At the vdW-DF-cx level, SiS (space group Cmcm) shows an average volume per atom of 22.1 A^3/atom.
According to DFT (PBEsol), the (10-12) surface of Zr4SnB2N2 (space group P-6m2) has a specific surface energy of 2.04 J m-2.
At the DFT (r2SCAN) level, the (101) surface of MgSO4 (space group I41/amd) shows a specific surface energy of 0.49 J m-2.
In experiments on Nb2O5 (phase not stated), the formation enthalpy is -455.2 kcal/mol (298 K, combustion calorimetry). At the hybrid DFT (HSE06) level, Nb<sub>2</sub>O<sub>5</sub> (space group C2) shows a ΔE<sub>f</sub> of -2.75 eV/atom.
At the r2SCAN+rVV10 level, Cs<sub>2</sub>ZnTiSe<sub>4</sub> (space group Fddd) shows a magnetic moment per atom of 0.00 μB per atom.
At the r2SCAN+U level, CaV<sub>7</sub>O<sub>8</sub> (space group C2/m) shows a magnetic moment per atom of 0.00 μB per atom.
According to hybrid DFT (HSE06), Bi<sub>3</sub>O<sub>4</sub>(NO<sub>3</sub>)<sub>2</sub> (space group P2) has a computed minimum direct band gap of 1.68 eV and a bandgap calculated with spin–orbit coupling (SOC) of 1.46 eV.
According to r2SCANh, La<sub>2</sub>Ga<sub>4</sub>O<sub>9</sub> (space group Pbam) has a ΔE<sub>f</sub> of -2.61 eV/atom.
According to r2SCAN+rVV10, SmTe<sub>2</sub>I (space group Cmcm) has a volumetric mass density of 6.08 g/cm^3 and an energy above the lowest-energy combination of other phases of 190 meV per atom.
At the HSEsol level, Na<sub>2</sub>Si<sub>25</sub>C<sub>24</sub>H<sub>15</sub>I (space group P1) shows a computed E<sub>gap</sub> of 3.60 eV.
At the DFT (r2SCAN) level, Fe<sub>2</sub>Co<sub>3</sub>Al (space group P-3m1) shows a magnetic moment per atom of 1.67 μB per atom.
According to RPBE, the (001) Pb<sub>3</sub>Er<sub>8</sub>Bi<sub>5</sub>Te<sub>24</sub> surface (space group Cm) has a CO adsorption energy using the revised PBE functional of Hammer, Hansen and Nørskov of -0.01 eV, a COOH adsorption energy using the revised PBE functional of Hammer, Hansen and Nørskov of 0.08 eV and a CO adsorption energy minus COOH adsorption energy using the RPBE functional of -0.09 eV.
At the DFT (PBEsol) level, PaVO5 (space group Pbcm) shows a ΔE<sub>f</sub> of -3.00 eV/atom.
At the hybrid DFT (HSE06) level, Ag<sub>6</sub>Al<sub>5</sub>Si<sub>6</sub>BO<sub>24</sub> (space group P2) shows a magnetic moment per atom of 0.00 μB per atom.
According to r2SCANh, CuMg<sub>14</sub>BS<sub>16</sub> (space group I-42m) has a ΔE<sub>f</sub> of -1.47 eV/atom.
At the r2SCAN+D4 level, Si3SbAs2 (space group C2/m) shows a bulk modulus B<sub>0</sub> of 28 GPa.
According to DFT (r2SCAN), the (101) Cr<sub>2</sub>SnO<sub>6</sub> surface (space group P4<sub>2</sub>/mnm) has a specific surface energy of 1.01 J m-2.
According to DFT (r2SCAN), SrNdScGeO<sub>6</sub> (space group Pc) has a shear modulus G of 96 GPa and an elastic modulus of 244 GPa.
According to r2SCAN+rVV10, Rh<sub>2</sub>SnTe (space group P2<sub>1</sub>/c) has a ΔE<sub>f</sub> of -0.46 eV/atom.
At the DFT (r2SCAN) level, Li<sub>2</sub>GdScNb<sub>20</sub>O<sub>32</sub> (space group P1) shows a bulk modulus B<sub>0</sub> of 124 GPa.
According to DFT (r2SCAN), CsTi3O6 (space group Cmcm) (remark: the magnetic order is undecided) has a magnetic moment per atom of 0.10 μB per atom.
At the HSE06+D3 level, W<sub>4</sub>(N<sub>2</sub>)(N<sub>3</sub>H)(N<sub>3</sub>)<sub>22</sub> (space group P1) shows a bandgap calculated with spin–orbit coupling (SOC) of 0.82 eV, a volumetric mass density of 2.47 g/cm^3 and an energy above the lowest-energy combination of other phases of 761 meV per atom.
According to DFT (r2SCAN), W7Rh2Ga (space group P4/mmm) has a ΔE<sub>f</sub> of -0.06 eV/atom.
According to DFT (r2SCAN), NbS (space group P-6m2) has a shear modulus G of 106 GPa and an elastic modulus of 267 GPa.